{"compound": "SnZrSe₄", "space_group": "Pmn2₁", "system": "nanosheet, 2-layer", "method": "rVV10", "cleavage energy E_cl [J m-2]": 0.40}
{"compound": "SrI2", "space_group": "R-3m", "system": "sheet, 3 layers", "method": "DFT (LDA)", "CBM depth below vacuum [eV]": 3.22}
{"compound": "Ti₃SiC", "space_group": "Pnma", "method": "PET-OMAD-S (machine-learned potential)", "volume per atom [Å3/atom]": 13.2}
{"compound": "AlV₄MgC₂", "space_group": "P6̄m2", "system": "Ge at the Al position, sublattice concentration 1/4", "method": "v2-sregTM", "electronic DOS in a window of about ±0.4 eV centered on the Fermi energy [states/eV per atom]": 0.647}